Formula, Symmetry, Functional, E_form [eV per atom], lab value
Al₄Ru₂Li₅, R3̄m, DFT-r2SCAN, -0.34, -
ZrBrCl, P-3m1, vdW-DF-cx, -1.63, -
BeRh₃Sc, Pm3̄m, DFT-r2SCAN, -0.52, -
Bi₃Sr₄, I4̄3d, r2SCAN+rVV10, -1.10, -
rocksalt scandium monoxide, -, DFT-r2SCAN, -3.12, -
antifluorite diberyllium boride, Fm3̄m, DFT-PBEsol, 0.05, formation enthalpy = -16.7 kcal/mol (298 K)
Li6BaZn2, P4/mmm, DFT-PBEsol, -0.03, -
BaSi₃, P6₃/mmc, DFT-r2SCAN, -0.23, -
PdCs₃F₅, Pnma, DFT-r2SCAN, -2.48, -
NiLiB, Cmcm, DFT-r2SCAN, -0.14, -
Pb2LuSbO6, P21/c, DFT-r2SCAN, -2.06, -
ZrSiTe, P4/nmm, DFT-PBEsol, -0.88, -
Sn₂CuPt, P3̄m1, DFT-r2SCAN, -0.32, -
Be₂Au₂Sr, I4/mmm, DFT-r2SCAN, -0.36, -
SnCaGeO₅, C2/c, DFT-HSE06, -2.15, -
NaCsO, P4/nmm, DFT-HSE06, -1.02, -